Simulation summary

With r2SCAN+SOC, we obtain for MgHf₂C(11-20) surface (R-3m) (slab thickness = 4.9 Å) a work function φ of 3.39 eV.
Calculations on a (001) film of LaRhAl₂ (~11 Å thick, indexed on the ordered crystal's axes, outermost Al replaced by Sn) with DFT (PBEsol) yield a mean nearest-neighbour (NN) spacing of 2.627 Å, a vertical height h between the lowest and highest atoms of 10.13 Å and a nearest-neighbour separation between a substitutional atom and the host film of 2.710 Å.
Calculations on a neutral germanium vacancy defect (Vac_Ge) (3-fold site) in Ni₂Zr₃Ge₄ (C2/m) (27-atom simulation cell, with respect to the elemental phases) with DFT-LDA (remark: doubtful: it includes the strain energy of another functional's geometry) yield a defect formation energy of 3.16 eV.
Calculations on Ge₃Si(010) surface (Pmc2₁) (13.7 Å layer with hydrogen surface passivation) with r2SCAN meta-GGA yield an IP of 4.37 eV.
With r2SCAN+D3(BJ)-ATM, we obtain for Ag₃Cu₂ (P4/nmm) a N(E) within ~0.2 eV of EF of 0.267 states/eV per atom.
With r2SCAN meta-GGA, we obtain for AlZrTaO₆(100) surface (P4₂nm) (slab thickness = 9.3 Å) a CBM depth below vacuum of 4.38 eV.
With DFT (PBEsol), we obtain for the (100) surface of NaAgIn2Te4 (I-42m) (16.0 Å film) an IP of 4.68 eV.
With SOGGA11, we obtain for SrZnCdGa₂ (C2) a calculated Eg of 0.00 eV.
Calculations on a carbon atom occupying a nitrogen lattice site (C_N) (site 2 of 6) in ScAl₂N₃ (Cm) (doped with 8.33% carbon) with r2SCAN meta-GGA yield a net spin magnetisation per cell of 0.998 μB and a maximum spin magnetic moment on a single atom of 0.323 μB.
Calculations on CaIrCoSi₂(100) surface (I-4m2) (slab thickness = 4.0 Å) with DFT (PBEsol) yield a mean nearest-neighbour (NN) spacing of 2.402 Å, a geometric slab thickness excluding atomic radii of 2.420 Å and a shortest interatomic contact of 2.266 Å.
With HSE06 hybrid DFT, we obtain for Sc₄RuCo(100) surface (I422) (slab thickness = 6.3 Å) a N(E) within ~0.2 eV of EF of 0.670 states/eV per atom.
Calculations on Ti₂W(010) surface (P2₁/m) (slab thickness = 11.2 Å) with N12 yield a work function φ of 4.04 eV.
Calculations on Y₈Ru (P-62m) with HSEsol yield a N(E) within ~0.4 eV of EF of 0.969 states/eV per atom.
Calculations on LiCuAg₂Cl₄ (I-42m) with PBEsol+U (remark: doubtful: it includes the strain energy of another functional's geometry) yield an energy relative to the composition-weighted average of LiAg₃Cl₄ and LiCu₃Cl₄ in their I-42m forms of 2.887 meV/atom.
Calculations on FeCo₁₄Ge (P4/mmm) with r2SCAN meta-GGA yield a N(E) within ~0.4 eV of EF of 0.785 states/eV per atom, a spin polarization P close to the Fermi level of -65.80 % and a maximum spin magnetic moment on a single atom of 2.812 μB.
With DFT (PBEsol), we obtain for a neutral nitrogen vacancy defect (Vac_N) (next to 4 In) in In₅GaN₆ (P2) (24-atom simulation cell, with respect to the elemental phases) (remark: doubtful: it relaxed to a cell whose proportions differ from the given one's by over 8%) a defect formation energy of 1.50 eV.
With r2SCAN meta-GGA, we obtain for WCrB₂(110) surface (I4₁md) (slab thickness = 5.3 Å) a mean nearest-neighbour (NN) spacing of 1.993 Å, a geometric slab thickness excluding atomic radii of 4.401 Å and a shortest interatomic contact of 1.753 Å.
With vdW-DF2, we obtain for a (110) film of Ba₂SrZn (thickness ≈ 8 Å) a work function φ of 2.81 eV.
Calculations on the (100) face of CoSi (cobalt monosilicide) (Pnma) (slab thickness = 10.6 Å) with r2SCAN meta-GGA yield a N(E) within ~0.2 eV of EF of 0.427 states/eV per atom, a spin polarization P close to the Fermi level of -9.11 % and a maximum spin magnetic moment on a single atom of 1.347 μB.
With PBEsol+SOC, we obtain for a neutral carbon vacancy defect (Vac_C) in HgC₄N₂H₄Br₂ (C2/m) (26 atoms/cell) (remark: doubtful: the cell's symmetry or starting geometry may have kept it from a lower structure) a net spin magnetisation per cell of 1.995 μB.
Calculations on LaAuGe(11-20) surface (P-6m2) (slab thickness = 4.4 Å) with r2SCAN meta-GGA yield a work function φ of 3.64 eV.
With HSE06 hybrid DFT, we obtain for Cs2MgSnS4 (I-42m) a ΔEf of -1.11 eV/atom.
With PET-OMat-S (machine-learned potential), we obtain for NpAsS(100) surface (P4/nmm) (slab thickness = 5.7 Å) an E_surf of 1.10 J/m^2.
With HSE06 hybrid DFT, we obtain for a (100) film of Pd₇Cu₅ (~7 Å slab cut parallel to {10-10} of the hexagonal parent structure, with Ni occupying the outermost Cu sites) a work function φ of 4.82 eV.